Task: estimate the SCAN+rVV10 result for a (10-11)-oriented LaMg8Sb6 surface [R-3] (film thickness 13.3 Å) (remark: doubtful: it includes the strain energy of another functional's geometry).
Answer: surface energy per unit area 0.72 J m⁻²

Q: What does HISS give for the (010) surface of URuB4 [Cmmm] (14.0 Å film) (remark: doubtful: it includes the strain energy of another functional's geometry)?
A: The surface energy per unit area is 3.06 J m⁻².

Q: What does DFT (PBEsol) give for a (010)-oriented Li2BrI surface [Cm] (film thickness 8.6 Å)?
A: The surface energy per unit area is 0.17 J m⁻².

Task: estimate the r2SCAN+SOC result for the (110) surface of TaPt [P4/mmm] (13.8 Å film).
Answer: surface energy per unit area 2.77 J m⁻²

Task: estimate the DFT (PBEsol) result for a (110)-oriented LaMg8 surface [I4/mmm] (film thickness 13.6 Å).
Answer: surface energy per unit area 0.78 J m⁻²

Task: estimate the PET-MAD-S 1.6 (machine-learned potential) result for the (10-10) surface of Cu2Al [P-3m1] (10.7 Å film) (remark: doubtful: the cell's symmetry or starting geometry may have kept it from a lower structure).
Answer: surface energy per unit area 1.78 J m⁻²

Q: What does DFT-LDA give for a (111)-oriented cubic GaPu3 surface (film thickness 7.7 Å) (remark: not the ground state)?
A: The surface energy per unit area is 1.43 J m⁻².

Task: estimate the GAM result for a (100)-oriented NiPt2Fe3 surface [C2/m] (film thickness 12.8 Å) (remark: doubtful: it includes the strain energy of another functional's geometry).
Answer: surface energy per unit area 1.37 J m⁻²

Task: estimate the hybrid DFT (HSE06) result for a (001)-oriented Pt2Fe surface [I4/mmm] (film thickness 11.3 Å) (remark: doubtful: it includes the strain energy of another functional's geometry).
Answer: surface energy per unit area 1.45 J m⁻²

Task: estimate the DFT (r2SCAN) result for the (100) surface of Nb6WPd [I4/mmm] (9.2 Å film).
Answer: surface energy per unit area 2.38 J m⁻²

Q: What does r2SCAN+SOC give for a (100)-oriented Ag8Sc surface [I4/mmm] (film thickness 8.6 Å)?
A: The surface energy per unit area is 1.07 J m⁻².

Task: estimate the hybrid DFT (HSE06) result for the (10-10) surface of Fe3Al2Si [P63/mmc] (8.3 Å film) (remark: doubtful: it includes the strain energy of another functional's geometry).
Answer: surface energy per unit area 1.63 J m⁻²

Q: What does DFT (r2SCAN) give for a (110)-oriented NaPSe3 surface [C2/m] (film thickness 12.0 Å)?
A: The surface energy per unit area is 0.13 J m⁻².

Q: What does WC give for a (100)-oriented Ag3LiCl4 surface [I-42m] (film thickness 14.5 Å) (remark: doubtful: it includes the strain energy of another functional's geometry)?
A: The surface energy per unit area is 0.32 J m⁻².

Q: What does HISS give for a (10-10)-oriented BiInO2 surface [P6_3/mmc] (film thickness 5.8 Å) (remark: doubtful: it includes the strain energy of another functional's geometry)?
A: The surface energy per unit area is 0.65 J m⁻².

Task: estimate the DFT-LDA result for a (110)-oriented WNbGe4 surface [C2/m] (film thickness 9.3 Å) (remark: doubtful: it includes the strain energy of another functional's geometry).
Answer: surface energy per unit area 1.97 J m⁻²

Q: What does DFT (r2SCAN) give for a (11-20)-oriented Ga2Pt2SrBa surface [P-3m1] (film thickness 8.7 Å)?
A: The surface energy per unit area is 0.83 J m⁻².

Q: What does DFT (r2SCAN) give for a (010)-oriented IrBa6O2 surface [C2/m] (film thickness 8.7 Å)?
A: The surface energy per unit area is 0.35 J m⁻².

Task: estimate the DFT (PBEsol) result for a (100)-oriented Ir2Nb2Mg surface [P4/mbm] (film thickness 11.5 Å).
Answer: surface energy per unit area 2.71 J m⁻²

Task: estimate the DFT (PBEsol) result for the (10-10) surface of Sc2ZnAl3 [P63/mmc] (4.6 Å film).
Answer: surface energy per unit area 1.46 J m⁻²

Task: estimate the DFT (PBEsol) result for a (110)-oriented GaInSb2 surface [Pmc2_1] (film thickness 15.4 Å).
Answer: surface energy per unit area 0.44 J m⁻²

Task: estimate the DFT-LDA result for a (110)-oriented Al5Cu surface [Pmmm] (film thickness 11.2 Å) (remark: doubtful: it includes the strain energy of another functional's geometry).
Answer: surface energy per unit area 0.98 J m⁻²

Q: What does hybrid DFT (HSE06) give for a (010)-oriented Ni2Ta2GeSi surface [Pmc2_1] (film thickness 14.1 Å) (remark: doubtful: it includes the strain energy of another functional's geometry)?
A: The surface energy per unit area is 2.73 J m⁻².

Task: estimate the PET-OMat-S (machine-learned potential) result for a (110)-oriented TiNaCs2Cl6 surface [Fm-3m] (film thickness 7.3 Å).
Answer: surface energy per unit area 0.17 J m⁻²